amorphous InGaZnO4 of low density (4.75 g/cm³), O vacancy (charge +1; the missing O was bonded to 1 In, 1 Ga and 1 Zn; nearest metals In at 1.8 Å, Zn at 2.0 Å, Ga at 2.8 Å, In at 3.6 Å and Zn at 4.0 Å) by HSE06 on r2SCAN geometries (remark: not checked against measurements; a learned potential made the glass; this form is never the stable one in HSE06) => RMS field spread σ$_{B}$ of the whole In, Ga and H EPR hyperfine pattern about its center of gravity 439.2 mT, overall ESR hyperfine broadening from In, Ga and H nuclei (standard deviation σ, single dominant nucleus excluded) 2.1 mT, spin participation number divided by the number of atoms in the cell (N ≈ 170) 0.028